{"compound": "Mo₄SiCN₂", "space_group": "Pmm2, orthorhombic", "method": "rMS-RPBEl", "computed band gap [eV]": 0.00}
{"compound": "SnCoGe", "space_group": "F4̄3m, cubic", "method": "PBEsol", "computed band gap [eV]": 0.00}
{"compound": "Sn7Si", "space_group": "R3m", "system": "-0.75% biaxial strain in the (11-20) plane", "method": "HSEsol", "computed band gap [eV]": 0.00}
{"compound": "Cu₃Au₃As₂", "space_group": "Fmmm, orthorhombic", "method": "r2SCAN+D3(BJ)", "computed band gap [eV]": 0.82}